Simulation summary

HSE06-D3(BJ)//r2SCAN+rVV10 with a ωB97M-V cluster correction predicts that the etch step (*Ge)GeHF2 → *GeF + GeHF(g) (GeHF leaving) on H/Ge(111) at a coverage of one H on every top-layer Ge atom (computational cell spanning 1.25 nm² in the surface plane) (remark: r2SCAN+rVV10 missed its lab check on desorption) has a reaction energy (to the separated products) of 1.83 eV.
rev-vdW-DF2//r2SCAN+rVV10 gives the ligand transfer Cl* + Si(CH3)3(NMe2) → NMe2* + SiCl(CH3)3, which hands NMe2 to a top Hf atom (originally bonded to 4 O and 3 Cl) on Cl-covered monoclinic HfO2(-111), 9.2 Cl atoms/nm² (simulation cell with a 1.31 nm² cross-section parallel to the surface) (remark: not checked against measurements; a far lower form of the product probably exists; includes the strain of a crowded layer; the product has a lower form) a reaction energy (from the separated reactants to the separated products) of 1.18 eV and a desorption energy of the gaseous product of 0.31 eV.
rev-vdW-DF2 predicts that the decomposition of chemisorbed or physisorbed CHC(CH)N to surface-bound CHCCH and N on Co/Si-terminated CoSi2(110) (remark: not checked against measurements) has a reaction energy (each species adsorbed separately) of 1.44 eV.
optB88-vdW//rev-vdW-DF2 predicts that the reaction Ti(CH3CH(CH3)O)2* → Ti(CH3CH(CH2)O)(CH3CH(CH3)O)* + H* on Si/Ti-terminated C54-TiSi2(131) (axes a < b < c) (remark: this method puts whole depositions too far uphill) has a reaction energy (each species adsorbed separately) of 0.33 eV.
rev-vdW-DF2 gives the surface reaction CH3OH(ads) → CH3(ads) + OH(ads) on PF3-covered Ir(111) (2.9 PF3 per nm²) (1.03 nm² of surface per periodic cell) (remark: not checked against measurements) a reaction energy (each species adsorbed separately) of -0.01 eV.
optB88-vdW//rev-vdW-DF2 predicts that Hf(NH2)I4(a) → HfI4(a) + NH2(a), HfN(100), Hf/N termination (remark: this method puts whole depositions too far uphill) has a reaction energy (each species adsorbed separately) of -0.09 eV.
optB88-vdW//rev-vdW-DF2 gives the reaction SiH3CH3* → CH3* + SiH3* on Ru/Si-terminated CsCl-type RuSi(110) precovered with 8.2 CH3 per nm² (0.97 nm² of surface per periodic cell) (remark: not checked against measurements; the surface itself rearranges; the layer rearranges into a higher form than its reference, and a lower one may exist) a reaction energy (each species adsorbed separately) of 1.11 eV.
rev-vdW-DF2 predicts that the reaction Sc(Me-amd)2* → Sc(Me-amd)* + Me-amd* on Sc/Si-terminated ScSi(010) (axes c < a < b) (Me-amd: N,N'-dimethylacetamidinate) (remark: this method puts whole depositions too far uphill) has a reaction energy (each species adsorbed separately) of 1.28 eV.
rev-vdW-DF2//r2SCAN+rVV10 predicts that the reaction O-H* + O-AlEt2* → (O)2AlEt* + C2H6 (later ligand exchange; following O-H* + AlEt3 → O-AlEt2* + C2H6; the grafted Al is bonded to one O and one OH of the surface) on hydroxyl-terminated hexagonal La2O3(0001) with a surface OH density of 10.0 nm⁻² (cell cross-section 1.20 nm² parallel to the surface) (remark: not checked against measurements; may be largely strain; other bonds change too) has a reaction energy (to the separated products) of -0.66 eV, a reaction energy (to the adsorbed products, before desorption) of -0.88 eV and a desorption energy of the gaseous product of 0.22 eV.
optB88-vdW//rev-vdW-DF2 gives the reaction Co(CH2CCH2)(CO)* → Co(CO)* + CH2CCH2* on Co(0001) (remark: this method puts whole depositions too far uphill; a ligand is bound by another atom than usual; the program warned about an electronic state) a reaction energy (each species adsorbed separately) of 0.60 eV.
rev-vdW-DF2 gives SiH2Cl2(ads) → SiH2Cl(ads) + Cl(ads) on WSi2(112) (tetragonal, Si termination, O precoverage 12.9 nm⁻²) (1.24 nm² of surface per periodic cell) (remark: not checked against measurements; the surface itself rearranges; may include a further rebuilding of the surface) a reaction energy (each species adsorbed separately) of -0.31 eV.
rev-vdW-DF2 predicts that the reaction HCOOH* → HCOO* + H* on Mo(321) precovered with 1.2 PhEt per nm² (1.67 nm² cell, PhEt: ethylbenzene) (remark: not checked against measurements) has a reaction energy (each species adsorbed separately) of -1.36 eV.
r2SCAN+rVV10//rev-vdW-DF2 gives the reaction Cu(acac)* → Cu* + acac* on Al/Cu-terminated η2-CuAl(001) (axes b < c < a) (acac: acetylacetonate) (remark: this method puts whole depositions too far uphill) a reaction energy (each species adsorbed separately) of 0.22 eV.
RPBE//rev-vdW-DF2 predicts that the decomposition of SiH3I* into SiH3* and I* over Ni/Si-terminated NiSi(010) (lattice constants ordered b < a < c) (remark: not checked against measurements; a pose with a barely broken bond is lower) has a reaction energy (each species adsorbed separately) of -0.62 eV.
RPBE//rev-vdW-DF2 gives Zn(hfac)(ads) → Zn(ads) + hfac(ads) on Cu(111) (hfac: hexafluoroacetylacetonate) (remark: this method puts whole depositions too far uphill) a reaction energy (each species adsorbed separately) of 1.65 eV.
r2SCAN+rVV10//rev-vdW-DF2 predicts that dmap dissociation from adsorbed AlH2(dmap) on Al-terminated Ni2Al3(10-11) (dmap: 1-dimethylamino-2-propoxide) (remark: this method puts whole depositions too far uphill) has a reaction energy (each species adsorbed separately) of 0.37 eV.
r2SCAN+rVV10//rev-vdW-DF2 predicts that the splitting of surface-bound HI into hydrogen and iodine adatoms on the (0001) face of ruthenium already carrying 2.0 CH2CHCHCH2 per square nanometer (1.02 nm² of surface per periodic cell) (remark: not checked against measurements) has a reaction energy (each species adsorbed separately) of -2.62 eV.
r2SCAN on r2SCAN+rVV10 geometries gives the reaction Si-CH3 + H2S → Si-SH + CH4 of one molecule with one Si-CH3 bond in porous carbon-doped oxide (SiCOH) with a methyl-to-silicon ratio of 2:3 (Si27C18O45H54 supercell) (scissile bond of 1.84 Å chosen to give a low-energy transition structure, attacked Si center bearing 3 O and 1 C, departing C bearing 3 H and 1 Si, angled 111°, 111° and 112° from that bond) (remark: the same calculation in r2SCAN+rVV10 missed its lab check on reaction energies; the glass is a bond-switching model) a reaction energy (from the free gas and the empty glass, with the by-product removed to the gas, negative if favourable) of -0.63 eV.
r2SCAN+rVV10 gives the reaction Hf-O + NH3 → Hf-NH2 + H-O of one molecule with one Hf-O bond in a-Hf2Si2O5N2 (search over bonds of this kind, lowest result) (remark: this method missed its lab check on reaction energies; a learned potential made the glass; the search is unsure in glasses with a metal; the attacked bond doesn't fully break) a reaction energy (from the free gas and the empty glass, negative if favourable) of -1.62 eV.
optB88-vdW//rev-vdW-DF2 predicts that the decomposition of adsorbed CH3CH2CHC to adsorbed CH3CHCHC and adsorbed H on the silicon-terminated (10-11) face of hexagonal MoSi2 (remark: not checked against measurements) has a reaction energy (each species adsorbed separately) of 0.26 eV.
rev-vdW-DF2 gives the dissociation of adsorbed CH3C(O)CHC(CH2)O into adsorbed CH2C(O)CHC(CH2)O and H on Rh(100) (remark: not checked against measurements) a reaction energy (each species adsorbed separately) of -0.44 eV.
HSE06-D3(BJ)//r2SCAN+rVV10 with a ωB97M-V cluster correction gives the etch step (*Si)SiHF2 + H(g) → *Si• + SiH2F2(g) (H• breaking the last Si-Si back bond) on Si(111):H with one H per top Si (simulation cell with a 1.15 nm² cross-section parallel to the surface) (remark: not checked against measurements) a reaction energy (from the separated reactants to the separated products) of -1.01 eV, a reaction energy (from the separated reactants to the adsorbed products, before desorption) of -1.25 eV and a desorption energy of the gaseous product of 0.24 eV.
RPBE//r2SCAN+rVV10 predicts that the reaction Zn-O-H* + InMe3 → Zn-O-InMe2* + CH4 (next cycle's ligand exchange; following O-H* + ZnMe2 → O-ZnMe* + CH4 and then O-ZnMe* + H2O → O-Zn(OH)* + CH4; the grafted Zn is bonded to one O and one OH of the surface) on (101) surface of α-cristobalite SiO2 with 4.9 Q³ silanols per nm² (calculated in a cell of 1.63 square nanometers) (remark: not checked against measurements; other bonds change too) has a reaction energy (from the separated reactants to the separated products) of -0.73 eV, a reaction energy (from the separated reactants to the adsorbed products, before desorption) of -0.66 eV and a desorption energy of the gaseous product of -0.07 eV.
RPBE//rev-vdW-DF2 gives the reaction Al(C2H5)(CH3O)* → Al(C2H5)* + CH3O* on Al-terminated D023-ZrAl3(110) (remark: this method puts whole depositions too far uphill) a reaction energy (each species adsorbed separately) of 0.06 eV.
r2SCAN+rVV10//rev-vdW-DF2 predicts that scission of surface-bound Pt(CH3)2(CO)2 into surface-bound Pt(CH3)2(CO) and CO on Pt(111) (remark: this method puts whole depositions too far uphill) has a reaction energy (each species adsorbed separately) of -0.38 eV.
rev-vdW-DF2 predicts that the splitting of surface-bound AlH(CH3)2 into surface-bound Al(CH3)2 and H on the Al/Ni-terminated (110) face of NiAl already carrying 3.2 CH2CHCH2 adsorbates per square nanometer (0.94 nm² of surface per periodic cell) (remark: this method puts whole depositions too far uphill; the layer rearranges into a lower form than its reference) has a reaction energy (each species adsorbed separately) of -0.04 eV.
r2SCAN+rVV10 predicts that the reaction Sn-O + HCl → Sn-Cl + H-O of one molecule with one Sn-O bond in a-SnO2 (one representative bond, d(Sn–O) = 2.22 Å, forming ∠Sn–O–Sn = 113° and 139°, attacked Sn bound to 7 O, leaving O to 3 Sn) (remark: this method missed its lab check on reaction energies; a learned potential made the glass; other bonds change too; the search is unsure in glasses with a metal; the molecule falls apart with no barrier; the attacked bond doesn't fully break) has a reaction energy (from the free gas and the empty glass, negative if favourable) of 2.09 eV.
r2SCAN+rVV10 predicts that the reaction Hf-O + CH3OH → Hf-OCH3 + H-O of one molecule with one Hf-O bond in a-HfSiO4 (on average for 3 bonds taken as representative) (remark: this method missed its lab check on reaction energies; a learned potential made the glass; the search is unsure in glasses with a metal; at some sites the attacked bond doesn't fully break) has a reaction energy (from the free gas and the empty glass, negative if favourable) of 0.61 eV.
rev-vdW-DF2 predicts that the RuO(OH)* + H* → RuO* + H2O* step on the (110) surface of RuAl with mixed Al/Ru termination (remark: this method puts whole depositions too far uphill) has a reaction energy (each species adsorbed separately) of 1.18 eV.
r2SCAN+rVV10//rev-vdW-DF2 predicts that the elementary step TaBr* → Ta* + Br* on the Al-terminated Al3Ta(110) surface bearing 6.5 pre-adsorbed Al per nm² (1.4 nm² of surface per periodic cell) (remark: this method puts whole depositions too far uphill; an adsorbed state may be short-lived) has a reaction energy (each species adsorbed separately) of 0.92 eV.
RPBE//r2SCAN+rVV10 predicts that the etch step *OH + *OH → *O + H2O(g) (H2O forming from OH and a neighbouring OH; once the site has reacted with 2 HCl) on uncovered (110) surface of TiO2 in the rutile structure (simulation cell with a 1.15 nm² cross-section parallel to the surface) (remark: not checked against measurements; other bonds change too; sensitive to the slab's thickness; the initial surface may have a lower form) has a reaction energy (to the separated products, at the best site found) of 0.71 eV.
RPBE//rev-vdW-DF2 gives SiH3Cl* → SiH3* + Cl* on Br-precovered, Si-terminated Mo3Si(110) (7.4 Br/nm²) (1.35 nm² of surface per periodic cell) (remark: not checked against measurements; the layer rearranges into a higher form than its reference, and a lower one may exist; an adsorbed state may be short-lived) a reaction energy (each species adsorbed separately) of 2.26 eV.